{"compound": "CH3C(CH2)O* dissociation to CH2C(CH2)O* + H* at the (10-15) surface of ruthenium", "method": "rev-vdW-DF2", "r(C···H) of the scissile bond in the transition structure [Å]": 1.48, "magnitude of the imaginary frequency at the transition state in the rigid-slab approximation [1/cm]": 711, "q_Bader(ads) at the TS [e]": -0.54, "ZPE correction to the forward barrier [eV]": -0.14}
{"compound": "diamond cubic silicon", "system": "Ag substitutional (Ag_Si)", "method": "r2SCAN", "remark": "this charge state isn't settled; may be far off, from a poor partition", "Q_Bader(Ag), q = -1 [e]": -0.60}
{"compound": "the reaction TaCl5* + Al* → TaCl4* + AlCl* on Al-terminated Al3Ta(110)", "method": "harmonic transition-state theory on rev-vdW-DF2", "remark": "this method missed its lab check on barriers; the program warned about an electronic state; a lower path, on which other bonds change too, may exist", "log10 of the reverse reaction rate per site in s⁻¹ at unit coverages and 300 °C": -0.4}
{"compound": "amorphous SiO2 with 4.1 OH/nm²", "system": "reaction [C2H3O2]* + Ru(dmbd)(CO)3 → [C2H3O2]Ru(dmbd)(CO)2* + CO (Ru(dmbd)(CO)3 = tricarbonyl(2,3-dimethylbutadiene)ruthenium) at a full inhibitor layer of acetic acid (bound by AcOH + OH* → C2H3O2* + H2O; 3.4 per nm²), less one molecule per cell,, 1.45 nm² cell, gas at 10 Pa", "method": "transition-state theory on ωB97M-V//r2SCAN+rVV10", "remark": "not checked against measurements; an unconfirmed saddle; one patch of a glass that a learned potential made; the slab has a lower form; with estimated vibrations", "Arrhenius activation energy of the reaction from the adsorbed state at 250 °C [eV]": 1.73, "log k (base 10, k in s⁻¹) for the surface reaction from the adsorbed state at 250 °C": -2.7, "log10(k_rev/s⁻¹) at 250 °C": 6.5, "log10 of the reaction probability per impingement at T = 250 °C": -14.7}
{"compound": "Mg2Cu", "space_group": "Fddd", "system": "(101) top surface, current in that plane and perpendicular to [010], single crystal with fully diffuse surfaces, with a the shortest axis and c the longest", "method": "r2SCAN + a Boltzmann size-effect model", "remark": "not checked against measurements; its bulk resistivity comes from a calculation that missed its lab check", "square-wire resistivity at 295 K and 5 nm linewidth [uOhm cm]": 45.3, "square-wire resistivity at 295 K and 10 nm linewidth [uOhm cm]": 26.3, "square-wire resistivity at 295 K and 20 nm linewidth [uOhm cm]": 16.5}
{"compound": "bare (100) surface of TiN", "system": "ordered monolayer of the amine C12H27N (R-NH2 → RNH2*, R = dodecyl), 3.74 molecules per nm², 1 per cell", "method": "r2SCAN+rVV10 on rev-vdW-DF2 geometries", "remark": "not checked against measurements", "per-molecule reaction energy ΔE_r (from the uncoated surface and gaseous reactant, ΔE_r < 0 favorable) [eV]": -1.93, "bare-surface work function Φ_0 [eV]": 2.80}
{"compound": "amorphous InGaZnO4 (cooled at 270 K/ps)", "system": "O atom (neighbours In at 2.06 Å (which has 5 O), In at 2.06 Å (5 O), In at 2.10 Å (5 O); 3.3 Å from the defect) at an O vacancy (charge 0; the missing O was bonded to 2 In and 1 Ga; nearest metals Ga at 1.6 Å, In at 1.7 Å, In at 2.5 Å, In at 3.5 Å and In at 3.5 Å)", "method": "LAK ΔSCF on r2SCAN geometries", "remark": "not checked against measurements; a learned potential made the glass", "O 1s XPS binding energy shift vs. the mean over O atoms in the defect-free film [eV]": -0.47}
{"compound": "gas-phase reaction RuCp2 + SiH(NH2)3 → RuHCp + Si(NH2)3(cyclo[CHCHCHCHCH])", "system": "second reactant: a molecular model of a hydride on nitride; surface modeled: silicon nitride", "method": "ωB97M-V//ωB97X-D3(BJ)", "remark": "not checked against measurements; the saddle lies below the separated products; another of the model's groups binds in the highest saddle, which may lie too low", "298 K activation enthalpy for the singlet channel measured from the separated-reactant asymptote [kJ mol⁻¹]": 214.3}
{"compound": "unsupported (010) nanosheet comprising 2 cationic layers of m-ZrO2 (P21/c)", "system": "bare", "method": "r2SCAN on r2SCAN+rVV10 geometries", "remark": "not checked against measurements; it may have no barrier to the lower form; only metastable", "surface energy σ (mean of both faces) [J m⁻²]": 2.10, "relative energy with the bulk monoclinic (P21/c) phase set to zero [meV per cation]": 1753.3, "unsigned vacuum potential jump ΔV_vac between opposite faces [eV]": 0.04}
{"compound": "the gas-phase ion-pair formation e⁻ + GaH3(thf) → GaH2(thf)⁺ + H⁻ + e⁻", "system": "thf: tetrahydrofuran", "method": "r2SCAN-D4//ωB97X-D3(BJ)", "remark": "not checked against measurements", "thermochemical threshold at 0 K [eV]": 8.08}
{"compound": "gaseous GeCl(OMe)⁻", "system": "doublet, anion of: chloro(methoxo)germanium", "method": "ωB97X-D3(BJ)", "zero-point vibrational energy [eV]": 1.143, "lowest harmonic wavenumber ν̃_min [1/cm]": 88, "harmonic wavenumber of the highest-frequency mode [1/cm]": 3042}
{"compound": "gaseous Rh(MeCp)(cod)", "system": "name: (1,5-cyclooctadiene)(methylcyclopentadienyl)rhodium", "method": "ωB97M-V//ωB97X-D3(BJ)", "energy change on structural relaxation of the cation after vertical ionization [eV]": -0.57}